Simulation summary

crystal  symmetry  functional  calculated band gap [eV]
ordered Ga0.5Al0.5Sb  P-4m2, #115  DFT (PBEsol)  0.32